DFT results

Within PBEsol, the (100) face of AuPd4Sc (space group Cmmm, orthorhombic) (4.0 Å slab) is found to have a surface energy of 1.81 J/m2.
The (0001) face of MgNi3 (space group P6_3/mmc, hexagonal) (8.2 Å slab) was studied in LDA, where its surface energy equals 1.98 J/m2.